DFT results

Crystal; System; Method; Remark; Mean Born effective charge of Ta along a [e]; Mean Born effective charge of Ta along b [e]; Mean Born effective charge of Ta along c [e]; Mean Born effective charge of O along a [e]; Mean Born effective charge of O along b [e]; Mean Born effective charge of O along c [e]
TiO2:Al,Ta (rutile, 1 Al_Ti + 1 Ta_Ti in 8 f.u.); minimum-energy configuration among those examined, no residual stress, sp. gr. Cm, rutile parent-cell axes (a ≤ b); PBEsol on r2SCAN+rVV10 geometries; not checked against measurements; 7.09; 7.09; 8.60; -2.90; -2.90; -3.40
TiO2:Y,Ta (rutile, 1 Y_Ti + 1 Ta_Ti in 8 f.u.); minimum-energy configuration among those examined, no residual stress, sp. gr. Cm, rutile parent-cell axes (a ≤ b); PBEsol on r2SCAN+rVV10 geometries; not checked against measurements; 6.90; 6.90; 8.51; -2.84; -2.84; -3.42